DFT results

N1 Ti1 (Fm-3m, No. 225), [011] step on the (100) surface, unreconstructed single-layer step, vicinal (3 -1 1) surface, terrace width 4.5 Å, most stable edge termination in PBEsol at mid-range chemical potentials, lowest-coordinated atom 3-fold N, excess of 0.5 N atoms per period relative to bulk plus terraces
functional: r2SCAN+rVV10 on rescaled PBEsol geometries
remark: such dipoles came out smaller than the few measured ones
electric dipole moment of one repeat length of step (positive for work function change ΔΦ < 0): -0.633 D

dissociative ionization of gaseous NbF2Cl3 into NbFCl3 + F⁺ + 2 e⁻ by electron impact
functional: ωB97M-V//ωB97X-D3(BJ)
remark: not checked against measurements
0 K thermochemical limit for the reaction: 22.08 eV